Simulation summary

DFT (LDA) gives orthorhombic Al$_4$As$_3$Sb (Amm2) a B$_0$ of 69 GPa.

DFT-PBEsol gives tetragonal MgZr$_3$ (I4/mmm) (+0.75% isotropic strain within the (001) plane) an average Fermi velocity of 2.565 10⁵ m/s, an E(ε) − E(0) of 1.072 meV/atom and a half-trace of the in-plane stress tensor (compression negative) of 1.089 GPa.

vdW-DF-cx gives ZnCd4S4Te (I-4) (remark: doubtful: it includes the strain energy of another functional's geometry) an E$_{form}$ of -0.61 eV atom⁻¹.

DFT (LDA) predicts that rhombohedral Sr$_2$P (R-3m) has a computed energy gap of 0.00 eV.

DFT-HSE06 predicts that Zr3Ti3Ge2P (P-62m) has a computed energy gap of 0.00 eV.

DFT (LDA) predicts that monoclinic Ta$_4$Mo (C2/m) has a computed energy gap of 0.00 eV.

r2SCAN+D3(BJ)-ATM predicts that BaSrAsBr (R3m) has an ε(0) of 12.0.

GFN1-xTB (tight binding) gives Ga4P2AsSb (P-4m2) a C44 of 36.49 GPa, a Poisson's ratio (Hill) of 0.299, a H$_V$ (empirical estimate) of 4.412 GPa, a v$_L$ (polycrystal) of 4.714 km/s, a transverse acoustic velocity v$_T$ in polycrystalline form of 2.524 km/s and a Debye temperature from elastic constants of 289.6 K.

PBEsol+D3 predicts that MgSn5 (P-6m2) has an E$_{form}$ of -0.05 eV atom⁻¹.

WC predicts that hexagonal CdYZn$_4$ (P6/mmm) has an average DOS within approximately ±0.2 eV of the Fermi level of 0.463 states/eV per atom.

optB88-vdW gives L12 PdCu$_3$ (remark: without LO-TO splitting) a highest Γ-point phonon frequency of 229 cm⁻¹.

AM05 gives hexagonal SrPtP (P-6m2) an E$_{form}$ of -1.08 eV atom⁻¹.